DFT results

PBEsol+DMFT gives Cr2Ir3Pd3 [Fmmm] a highest long-lived on-site d-electron moment in the paramagnetic (PM) phase of 2.639 μB and a largest instantaneous d-shell magnetic moment of 3.178 μB.

PBEsol+DMFT predicts that Co2Mn2Y [I4/mmm] (constrained to the YTi2Co2 lattice) has a highest long-lived on-site d-electron moment in the paramagnetic (PM) phase of 3.208 μB and a largest instantaneous d-shell magnetic moment of 3.453 μB.

PBEsol+DMFT predicts that B4Co2Mn [Immm] has a highest long-lived on-site d-electron moment in the paramagnetic (PM) phase of 1.225 μB, a largest instantaneous d-shell magnetic moment of 2.186 μB and a quasiparticle mass renormalisation of 2.880.

PBEsol+DMFT predicts that Lu5TiZn6 [Immm] (remark: doubtful: the result may owe much to the strain of another method's geometry) has a highest long-lived on-site d-electron moment in the paramagnetic (PM) phase of 0.977 μB, a largest instantaneous d-shell magnetic moment of 1.916 μB and a quasiparticle mass renormalisation of 1.371.

PBEsol+DMFT gives BSeV [R-3m] (constrained to the NbBSe lattice) a highest long-lived on-site d-electron moment in the paramagnetic (PM) phase of 0.127 μB, a largest instantaneous d-shell magnetic moment of 1.806 μB and a quasiparticle mass renormalisation of 1.206.

PBEsol+DMFT gives AlB2-type B2Ti [P6/mmm] a highest long-lived on-site d-electron moment in the paramagnetic (PM) phase of 0.000 μB, a largest instantaneous d-shell magnetic moment of 1.552 μB and a quasiparticle mass renormalisation of 1.084.

PBEsol+DMFT gives Cu2GaMnSe4 [Fmm2] a highest long-lived on-site d-electron moment in the paramagnetic (PM) phase of 4.237 μB and a largest instantaneous d-shell magnetic moment of 4.313 μB.

PBEsol+DMFT predicts that HfNb2O8W [Cmmm] has a highest long-lived on-site d-electron moment in the paramagnetic (PM) phase of 0.239 μB, a largest instantaneous d-shell magnetic moment of 1.440 μB and a quasiparticle mass renormalisation of 1.130.

PBEsol+DMFT gives GeMn2Ni3 [P6_3/mmc] a highest long-lived on-site d-electron moment in the paramagnetic (PM) phase of 3.701 μB and a largest instantaneous d-shell magnetic moment of 3.828 μB.

PBEsol+DMFT gives LiPbRhTi [F-43m] a highest long-lived on-site d-electron moment in the paramagnetic (PM) phase of 0.035 μB and a largest instantaneous d-shell magnetic moment of 1.639 μB.

PBEsol+DMFT predicts that Co2Ge4Nb3 [C2/m] has a highest long-lived on-site d-electron moment in the paramagnetic (PM) phase of 0.283 μB, a largest instantaneous d-shell magnetic moment of 1.768 μB and a quasiparticle mass renormalisation of 1.374.

PBEsol+DMFT predicts that BaSrRhGe [R3m] has a highest long-lived on-site d-electron moment in the paramagnetic (PM) phase of 0.081 μB, a largest instantaneous d-shell magnetic moment of 1.076 μB and a quasiparticle mass renormalisation of 1.045.